Computed values

- tetragonal Nb4N3 in I4/mmm, F in an interstitial position (F_i), other low-energy F position, 6 Nb + 12 N coordination, distance to nearest ideal Nb site 2.07 Å: r2SCAN meta-GGA (remark: not checked against measurements; the lowest interstitial has a host atom off its site, which may take a high barrier to reach) ZPE-uncorrected site energy measured from the r2SCAN-preferred fluorine site (coordination of 6 Nb and 6 N, host nitrogen displaced off the lattice sites) 0.14 eV
- hexagonal TaN in P-62m, C in an interstitial position (C_i), another low site, C takes a site of N and pushes that atom out, C next to 5 Ta, host N displaced off the lattice sites, 0.02 Å from the nearest ideal N site, displaced host atom 3.7 Å away: r²SCAN+rVV10 on rescaled r²SCAN geometries (remark: not checked against measurements; the lowest interstitial has a host atom off its site, which may take a high barrier to reach) ΔE vs. r2SCAN ground-state site (C coordinated by 5 Ta, off-site host N), excl. ZPE 0.04 eV